harmonic transition-state theory on rev-vdW-DF2 run on reaction Ru(dmpd)2* → Ru(CH3C(CH)CHC(CH2)CH3)(dmpd)* + H* on Ru(10-15) precovered with 11.8 H per nm², 1.69 nm² cell, dmpd: 2,4-dimethylpentadienyl (remark: this method missed its lab check on clean surfaces' barriers; may be too fast, as any rise to the separated fragments isn't counted) finished: common logarithm of the reaction probability per surface collision from the gas phase at 300 °C, layer blocking not included = 0.0
LAK ΔSCF on r2SCAN geometries run on amorphous gallium zinc oxide with an atomic Ga:Zn ratio of 5:1, O atom (neighbours Ga at 1.82 Å (which has 4 O), Ga at 1.86 Å (3 O), Zn at 1.95 Å (3 O); 2.93 Å from the defect) at an O vacancy (charge 0; the missing O was bonded to 3 Ga; nearest metals Ga at 1.4 Å, Ga at 1.6 Å, Ga at 2.6 Å, Ga at 3.3 Å and Ga at 3.3 Å) (remark: not checked against measurements; a learned potential made the glass; includes a lasting rearrangement of the glass) finished: O 1s chemical shift in binding energy, referenced to the average of all O sites in the defect-free film = -0.20 eV
DFT-LDA run on polar orthorhombic (Pca21) Hf0.5Zr0.5O2 with Mg on 6.25% of the cation sites and W on 6.25% of the cation sites, stress-free, one quasi-random Hf14Zr14Mg2W2O64 cell (remark: not checked against measurements) finished: orientationally averaged ε∞ = 5.42
RPBE//r2SCAN+rVV10 run on sixfold-coordinated site on the α-AlF3 (01-12) surface, reaction Al* + 3 F* + 2 THF(g) → Al vacancy + AlF3(THF)2(g) at a top Al atom (originally bonded to 6 F), 1.92 nm² cell (remark: not checked against measurements) finished: energy change of the overall reaction per etched atom = 1.91 eV
r2SCAN+rVV10//rev-vdW-DF2 run on elementary step HCOOH* → CHOH* + O* on (CH3)3CN-covered Mo(110) with 2.9 preadsorbed (CH3)3CN per nm², 1.75 nm² cell (remark: the same calculation in rev-vdW-DF2 missed its lab check on clean surfaces' barriers; the clean surface's cell may differ in width) finished: ΔΔE_TS (covered − clean, each vs. gas phase) = 0.39 eV
r2SCAN meta-GGA run on dysprosium oxide (space group Ia-3), argon interstitial finished: shortest Ar–O bond length, q = -1 = 2.53 angstrom
r2SCAN meta-GGA run on amorphous Ga-Zn oxide (Ga:Zn = 2:1), Zn atom (bonded to 4 O; 2.05 Å from the defect) at an O vacancy (charge +2; the missing O was bonded to 2 Ga and 1 Zn; nearest metals Ga at 1.9 Å, Ga at 2.0 Å, Zn at 2.0 Å, Zn at 3.2 Å and Ga at 3.3 Å) (remark: not checked against measurements; a learned potential made the glass; includes a lasting rearrangement of the glass; without the cell's charged background, about 0.2 eV higher per unit of positive charge; with the core hole its sign may differ) finished: initial-state Zn 1s core-level binding energy shift relative to the Zn average in the defect-free film = -0.09 eV, initial-state Zn 1s core-level shift (CLS) from the same atom's binding energy in the pristine structure = 0.30 eV
r2SCAN meta-GGA run on Zr at the Rh(111)/α-Al2O3(0001) coincidence interface with Al-terminated α-Al2O3, one solute atom per 0.75 nm², matched at 3:1 surface cells, rotated by 30°, Al2O3 strained by -2.2% and -2.2% (remark: not checked against measurements; an idealized interface, with no sites tried inside the Al2O3; the cell's two interfaces act on each other across the thin layer; a lower structure may exist; a lower, rearranged form isn't counted; the host has moments that may be an artifact) finished: free-surface segregation energy of a solute from a substitutional site in bulk Rh to the Rh fracture surface (negative if bound) = -0.40 eV
rev-vdW-DF2 run on Si0.5Ge0.5(100) in which the dimer Si carries OH and the dimer Ge carries H, alternating sides along the row, band of the bend of OH bonded to Si (mixed with the Si-O stretch of OH bonded to Si; motion of the slab's own bonds; one mode per cell) at the reacting site after the step O-H* + Hf(NMe2)4 → O-Hf(NMe2)3* + HNMe2, 1.2 nm² cell (remark: not checked against measurements; one random arrangement of the alloy; the product may have lower forms) finished: IR intensity per cell with the field normal to the surface = 1.7 km/mol
HSE06 (relaxed in HSE06) run on interstitial oxygen in amorphous indium zinc oxide (In:Zn = 2:1), at a site where it rests at charge 0 as a peroxide ion, with O bonded to In at 2.16 Å, In at 2.36 Å, In at 2.43 Å, In at 2.57 Å, and O bonded to In at 2.20 Å, In at 2.31 Å (remark: a learned potential made the glass; not checked against measurements, and a related check on crystals missed; one site in one model; includes a lasting rearrangement of the glass) finished: transition level (0/2-) above Ev = 1.37 eV
r2SCAN+rVV10 on rescaled rev-vdW-DF2 geometries run on adsorbed Si on the (100) surface of ferromagnetic Ni, 1.8 Si atoms/nm², most stable site (remark: the same calculation in rev-vdW-DF2 missed its lab check on pure metals) finished: adsorption energy of Si referenced to solid Si, negative if exothermic = -1.24 eV
transition-state theory on rev-vdW-DF2//r2SCAN+rVV10 run on Ge(110), with one H on each top Ge atom, etch step (*Ge)(*GeH)2Ge• + SF4(g) → (*Ge)(*GeH)2GeF + SF3(g) (the dangling bond taking F from SF4), 1.36 nm² cell (remark: r2SCAN+rVV10 missed its lab check on barriers; semilocal DFT tends to lower or remove radicals' barriers) finished: log10 reaction rate (s⁻¹ per free site, from gas, 1 Torr, 25 °C) = 2.2, log10 reaction rate (s⁻¹ per free site, from gas, 1 Torr, 250 °C) = 2.0, log10 reaction rate (s⁻¹ per free site, from gas, 1 Torr, 600 °C) = 2.1, log10(k/s⁻¹) for barrier crossing from the adsorbed state at 25 °C = 7.4, log10(k/s⁻¹) for barrier crossing from the adsorbed state at 250 °C = 9.7, log10(k/s⁻¹) for barrier crossing from the adsorbed state at 600 °C = 11.0